According to r2SCAN on HSE06 geometries, the (C<sub>Si</sub> + C<sub>i</sub>) complex in 4H-SiC (P6<sub>3</sub>mc, hexagonal) (4H polytype, charge -1, spin 1/2, on the quasi-cubic site of Si, about Cs symmetry, nucleus: C with 1 C at 1.54 Å and 3 Si at 1.88 to 1.99 Å, 1.54 Å from the atom with the most spin) (remark: in a test radical the isotropic part was over 25% off the all-electron value) has an isotropic ¹³C hyperfine coupling constant of -17.7 MHz and a dipolar ¹³C hyperfine coupling constant T (A∥ = a<sub>iso</sub> + 2T) of 2.08 MHz.
According to HSE, a Mn substitutional in diamond (C) (charge 0, spin 1/2, about D2d symmetry, nucleus: C with 4 C at 1.53 to 1.55 Å, 3.92 Å from the atom with the most spin, mean of 8 alike) has an isotropic ¹³C hyperfine coupling constant of -1.91 MHz, a dipolar ¹³C hyperfine coupling constant T (A∥ = a<sub>iso</sub> + 2T) of -0.16 MHz, a spin density integrated over the atom's Voronoi cell of -0.002 electrons and a p-orbital spin population in the atom's PAW sphere of -0.002 electrons.